According to DFT (r2SCAN), the (0001) surface of Dy3YN4 in P63/mmc has a surface formation energy of 0.98 J/m².
At the DFT (r2SCAN) level, the (10-11) Sn8NaK7O12 surface in R3 (remark: may be polar) shows a surface formation energy of 0.53 J/m².
According to r2SCAN+rVV10, the (103) surface of MoAs2Se in P-1 has a surface formation energy of 0.76 J/m².
At the DFT (r2SCAN) level, the (11-20) Sn3CrAg4Te8 surface in R-3m shows a surface formation energy of 0.34 J/m².
According to r2SCAN+rVV10, the (331) surface of La2Zr2O7 in Fd-3m has a surface formation energy of 1.43 J/m².
According to DFT (r2SCAN), the (102) AlPt7 surface in P4/mbm has a surface formation energy of 1.72 J/m².
According to DFT (r2SCAN), the (30-1) VGd4O4Se3 surface in P2/m has a surface formation energy of 0.71 J/m².
According to DFT (r2SCAN), the (0001) ZnMg2 surface in P-3 has a surface formation energy of 0.56 J/m².
At the r2SCAN+rVV10 level, the (112) CuAcSb2 surface in I4/mmm shows a surface formation energy of 0.88 J/m².
According to r2SCAN+U+rVV10, the (011) CuNi2P2O8 surface in P2_1/c has a surface formation energy of 0.90 J/m².
According to DFT (r2SCAN), the (0001) ZnFe3C surface in R-3m has a surface formation energy of 2.35 J/m².
At the DFT (r2SCAN) level, the (02-21) surface of MgTi6Ru7 in R-3 shows a surface formation energy of 2.84 J/m².
At the DFT (r2SCAN) level, the (210) surface of Mo6ZnP in Pm-3 shows a surface formation energy of 2.77 J/m².
According to r2SCAN+rVV10, the (10-10) Sc2KAsS2 surface in P6_3/mmc has a surface formation energy of 0.82 J/m².
According to DFT (r2SCAN), the (10-14) ZnCdO2 surface in R-3m has a surface formation energy of 0.72 J/m².
According to DFT (r2SCAN), the (12-32) surface of Mg12Zn3AlSe16 in R3m (remark: perhaps lowered by a distortion) has a surface formation energy of 0.60 J/m².
According to DFT (r2SCAN), the (021) surface of ScAl2BO6 in Pnma has a surface formation energy of 1.66 J/m².
At the DFT (r2SCAN) level, the (02-1) V11HfO18 surface in P1 shows a surface formation energy of 1.43 J/m².
At the DFT (r2SCAN) level, the (21-31) WLa6O12 surface in R-3 shows a surface formation energy of 0.71 J/m².
According to DFT (r2SCAN), the (0001) Au8Sc6SrKGe8 surface in P3 has a surface formation energy of 0.63 J/m².
At the DFT (r2SCAN) level, the (11-20) NbAlPb2O6 surface in Fm-3m shows a surface formation energy of 0.90 J/m².
According to DFT (r2SCAN), the (109) Cu2Pd2Lu5 surface in I4/mmm has a surface formation energy of 1.21 J/m².
According to DFT (r2SCAN), the (118) Re5NbTa4 surface in I4/mmm has a surface formation energy of 3.56 J/m².
At the DFT (r2SCAN) level, the (111) surface of Y5Bi2InS12 in C2/c shows a surface formation energy of 0.46 J/m².
According to DFT (PBEsol), the (0001) surface of TlPa3O8 in R-3m (remark: may be polar) has a surface formation energy of 1.02 J/m².
At the r2SCAN+rVV10 level, the (110) ScTe2 surface in Pa-3 (remark: perhaps lowered by a distortion) shows a surface formation energy of 0.29 J/m².
At the DFT (r2SCAN) level, the (201) aluminum arsenide surface in P4_2/mnm shows a surface formation energy of 0.75 J/m².
According to DFT (r2SCAN), the (201) LiNa14 surface in P4_2/mnm (remark: perhaps lowered by a distortion) has a surface formation energy of 0.25 J/m².
According to DFT (r2SCAN), the (102) NiLu surface in Pnma (spin polarisation off) has a surface formation energy of 1.44 J/m².
At the r2SCAN+rVV10 level, the (010) ZnCdPBr surface in Pna2_1 shows a surface formation energy of 0.47 J/m².
At the DFT (r2SCAN) level, the (100) ZnPbO2 surface in Pnnm shows a surface formation energy of 0.55 J/m².
At the DFT (r2SCAN) level, the (100) RuNb3 surface in P4/mmm shows a surface formation energy of 2.43 J/m².